Simulation summary

| Formula | Space group | System | Theory | Remark | Electron affinity [eV] |
|---|---|---|---|---|---|
| Mo₂S₂SeTe | C2/m, monoclinic | two-dimensional (2D) nanosheet, 2 layers thick | r²SCAN+D3(BJ) | - | 4.45 |
| AgVF₆ | C2/m, monoclinic | (100) surface plane, film thickness 11.8 Å | r²SCAN | - | 6.63 |
| Pb₄SnSe₂Te₃ | I4mm, tetragonal | (100) surface plane, film thickness 4.4 Å | r²SCAN | - | 3.39 |
| Sn₂GeSiO₈ | Imm2, orthorhombic | (010) surface plane, film thickness 9.7 Å | r²SCAN | - | 5.91 |
| InGa₄As₂Sb₃ | I4̄m2, tetragonal | (100) surface plane, film thickness 6.4 Å | r²SCAN | - | 4.62 |
| Cs2KIrF6 | Fm-3m | (110) surface, 9.6 Å film | optPBE-vdW | - | 2.58 |
| zinc silicate (Zn₂SiO₄) | I4̄2m, tetragonal | (101) surface plane, film thickness 4.0 Å | HSE | - | 3.45 |
| CsScS2 | R3m | (11-20) surface, 9.6 Å film | HSE | - | 1.44 |
| Sn2SSe | Pmc21 | sheet, 2 layers | r²SCAN+rVV10 | doubtful | 3.49 |
| SrRu₂O₆ | P3̄1m, trigonal | (101̄1) surface plane, film thickness 6.8 Å | HSE | - | 4.63 |
| Fr2TlRhF6 | Fm-3m | (110) surface, 13.1 Å film | r²SCAN | - | 3.03 |
| AgBS₂ | - | (001) slab, slab thickness of about 9 Å, indexed in the ordered cell, S atoms nearest the surface replaced with Te | TASK | - | 3.52 |
| Zr₄SnSe₁₀ | C2/m, monoclinic | two-dimensional (2D) nanosheet, 1L | BEEF-vdW | - | 5.55 |
| Hf₂TiS₅Se | Cm, monoclinic | two-dimensional (2D) nanosheet, 3 layers thick | r²SCAN+D3(BJ) | - | 5.58 |
| LaSbP₂ | Cm, monoclinic | (010) surface plane, film thickness 15.9 Å | GGA-PBEsol | - | 4.31 |
| SrCa5Se6 | C2/m | (010) surface, 12.6 Å film | HISS | - | 2.12 |
| half-Heusler ScNiSb | F4̄3m, cubic | (110) surface plane, film thickness 8.5 Å | r²SCAN | - | 3.70 |
| PbSnSTe | P21/m | (010) surface, 10.8 Å film | HSE | - | 3.72 |
| V₂Ti₂O₇ | C2/m, monoclinic | (010) surface plane, film thickness 4.3 Å | HSE | - | 3.06 |
| Mg₂Cd₂STe₃ | Cm, monoclinic | (010) surface plane, film thickness 6.7 Å | r²SCAN | - | 3.39 |
| indium monotelluride (InTe) | R3̄m, rhombohedral | two-dimensional (2D) nanosheet, 3 layers thick | vdW-DF2 | - | 5.25 |
| PtPdSe₄ | C2/m, monoclinic | two-dimensional (2D) nanosheet, 1L | rVV10 | - | 5.04 |
| SrLaAgSTe₂ | Cmcm, orthorhombic | (010) surface plane, film thickness 7.2 Å | GGA-PBEsol | - | 2.96 |
| NaLiBe2P2 | P-3m1 | (11-20) surface, 9.1 Å film | r²SCAN | - | 3.03 |
| Sb4STe5 | - | sheet | BLYP | doubtful | 3.78 |
| perovskite InCrO₃ | - | (001) surface plane, film thickness 10.3 Å | r²SCAN | not the ground state | 4.18 |
| B4P3As | P3m1 | (11-20) surface, 4.8 Å film | GGA-PBEsol | - | 5.59 |
| potassium metathioborate (KBS₂) | R3̄c, rhombohedral | (101̄1) surface plane, film thickness 10.7 Å | GGA-PBEsol | - | 2.82 |
| InGa₂Al₂N₅ | I4mm, tetragonal | (110) surface plane, film thickness 6.4 Å | r²SCAN | - | 3.85 |
| PtSSe | R3̄m, rhombohedral | two-dimensional (2D) nanosheet, 2 layers thick | r²SCAN+D3(BJ) | - | 5.07 |
| Ga₅PAs₄ | Imm2, orthorhombic | (100) surface plane, film thickness 4.0 Å | PBEsol+D3(BJ) | - | 3.52 |
| VCoAs | - | (110) slab, film thickness ~8 Å, plane indexed on the ordered lattice | r²SCAN | doubtful | 4.49 |